| compound | case | method | new Si-F bond length in the product [angstrom] | new O-H bond length in the product [angstrom] |
|---|---|---|---|---|
| OH-terminated SiO₂(101) (α-cristobalite, single silanols, 4.9 OH nm⁻²) | etch step (*NH)2(*O)SiF + HF(g) + NH3(g) → (*NH)2SiF2 + *OH + NH3(g) (HF breaking the Si-O back bond, with NH3 as the proton's relay; NH in place of two of the site's O neighbours), in-plane cell area of 1.63 nm² | r2SCAN+rVV10 | 1.61 | 0.97 |